First-principles data

gaseous CoF2(OH), name: difluoro(hydroxo)cobalt | binary-encounter-Bethe (BEB) theory on G0W0 levels//ωB97X-D3(BJ) (remark: not checked against measurements) | electron-impact ionization rate coefficient (Maxwellian electrons, kT = 2 eV) 3.8e-17 m³/s | electron-impact ionization rate coefficient (Maxwellian electrons, kT = 3 eV) 5.2e-16 m³/s | electron-impact ionization rate coefficient (Maxwellian electrons, kT = 5 eV) 5e-15 m³/s | electron-impact ionization rate coefficient (Maxwellian electrons, kT = 10 eV) 3.5e-14 m³/s
aqueous oxidation of the Si-P bond of SiH2(OH)-PH2 (a cluster model of phosphorus-doped silicon) by peracetic acid with HF, 3 extra waters included explicitly, relative to the preassociated etchant at 1 M, multistep oxidation path | ωB97M-V/SMD//B3LYP-D4 (remark: this method missed its lab check) | Gibbs energy of the reactant complex relative to the separated reactants (25 °C) 24.9 kJ/mol | Gibbs energy of the intermediate relative to the separated reactants (adduct, 25 °C) 59.9 kJ/mol | Gibbs energy of the second transition state relative to the separated reactants (P-O forms, Si-P breaks, O-O breaks and 2 H transfers, 25 °C) 89.7 kJ/mol | Gibbs energy of the product complex relative to the separated reactants (25 °C) -417.5 kJ/mol
interstitial Y atom in hydrogenated amorphous silicon containing 10 at.% hydrogen, ε_F = E_g/2, referenced to the VBM | PBEsol on r²SCAN geometries (remark: not checked against measurements; a learned potential made the glass) | most stable charge state 1 e
the reaction MoCl4* + Al* → MoCl3* + AlCl* on Mo(110) precovered with 14.3 Al per nm², 1.12 nm² cell | optB88-vdW//rev-vdW-DF2 (remark: the same calculation in rev-vdW-DF2 missed its lab check on clean surfaces' barriers; the clean surface's value is doubtful; the barrier may be too low, as DFT didn't follow the whole path) | energy of the transition state less that on the clean surface, both relative to the gas 2.70 eV
oxygen interstitial (O_i) in a-In-Ga-Zn-O with In:Ga:Zn = 1:3:6 | DFT-r2SCAN (remark: a learned potential made the glass; not checked against measurements; it may sooner change its charge at most sites; a lower hop is often missed) | standard deviation over sites of the lowest single-hop barrier (charge 0, the O-O bond passes to another pair of O) 0.30 eV
amorphous SiCN:H dielectric whose H atomic fraction is 21% (represented by Si₄₆N₃₂C₂₆H₂₈), reaction Si-H + HBr → Si-Br + H2 of one molecule with one Si-H bond, at one 1.5 Å bond picked as typical, with the attacked Si bonded to H at 1.50, C at 1.78, C at 1.82 and C at 1.97 Å, and the leaving H to 1 Si, before the molecule comes | r²SCAN+rVV10 (remark: the glass is a bond-switching model) | Bader charge of the attacked Si 2.76 e | Bader charge of the leaving H -0.67 e
amorphous Al2O3 on amorphous InGaZnO4, O atom (bonded to 2 Ga at 1.83 to 1.87 Å and 1 Zn at 2.04 Å; 2.1 Å from the defect's centre; 2.2 Å into the amorphous InGaZnO4 from the interface) at an O vacancy (charge +2; 3.9 Å into the amorphous InGaZnO4 from the interface) in a stack | r²SCAN ΔSCF on HSE06 geometries (remark: atoms' shifts narrowly missed their lab check; one small model of the interface; includes a wider rearrangement of the stack; an unsure alignment) | core-level O 1s binding-energy shift (relative to the mean line inside the amorphous InGaZnO4 without the defect) 0.96 eV
α-cristobalite SiO₂(101) bearing 4.9 single silanols per nm² plus 4.9 added HCl per nm², one impact of a neutral 50 eV Ar atom, normal impact, aimed 0.1 Å from the top Si atom, perpendicular distances of the path 1.42 Å to Cl 2.3 Å above the top and 0.07 Å to H 0.8 Å above the top, slab temperature 0 K, depth zero at the host's highest atom, positive into the slab, negative above | r²SCAN molecular dynamics (remark: one trajectory, not a mean) | kinetic energy of the slab (at 0.8 fs) 0.00 eV | kinetic energy of the slab (at 5 fs) 0.00 eV | kinetic energy of the slab (at 9.2 fs) 0.01 eV | kinetic energy of the slab (at 13.4 fs) 0.16 eV | kinetic energy of the slab (at 17.7 fs) 1.80 eV | kinetic energy of the slab (at 22.4 fs) 6.58 eV
the gas-phase ligand exchange SiHI2CH2CH3 + Zn(C2H5)2 → SiI2(CH2CH3)2 + ZnH(C2H5) | PBE0-D3(BJ)//ωB97X-D3(BJ) (remark: not checked against measurements) | reaction enthalpy at 298 K -43.5 kJ/mol
transition state of the gas-phase ligand exchange Cu(P(CH3)3)(acac) + BH3 → CuH(P(CH3)3) + BH2OC(CH3)(CHC(CH3)(O)), singlet path; acac: acetylacetonate | ωB97X-D3(BJ) | magnitude of the imaginary frequency 51 cm-1 | total Hirshfeld charge on the first reactant's atoms 0.27 e
rutile (titanium dioxide), cobalt substituting for titanium, charge +1, spin 1, about C1 symmetry, nucleus: Co with 6 O at 1.81 to 1.92 Å, part of the defect, 1.81 Å from the atom with the most spin | DFT-HSE06 (remark: transition-metal guests' couplings missed their lab check; this charge is never the stable one; the orbital term is left out, and may be large) | principal ⁵⁹Co hyperfine value (smallest in size) -26.9 MHz | principal ⁵⁹Co hyperfine value (middle in size) -41.7 MHz | principal ⁵⁹Co hyperfine value (largest in size) -124 MHz | core-polarization part of the isotropic ⁵⁹Co hyperfine coupling -36.8 MHz
zinc oxide, magnesium substituting for zinc next to silver substituting for zinc, charge 0, spin 1/2, about C1 symmetry, nucleus: Ag with 4 O at 2.08 to 2.29 Å, part of the defect and with the most spin | DFT-HSE06 | net spin on the atom (in its Voronoi cell) 0.449 electrons | net s spin on the atom (in its PAW sphere) -0.001 electrons | net p spin on the atom (in its PAW sphere) 0.003 electrons | net d spin on the atom (in its PAW sphere) 0.432 electrons